Simulation summary

CsTlAlF5 [P-6m2] | r2SCAN | theoretical Eg 5.3 eV